Calculated properties

Sr2GaGeN (P21/m) by SOGGA11 → incompressibility 41 GPa
SbTeBr (C2/m, #12), neutral Te-site vacancy (V_Te), 36-atom supercell by rVV10 → theoretical largest gap near EF 0.758 eV, theoretical electronic gap between occupied and empty levels 0.758 eV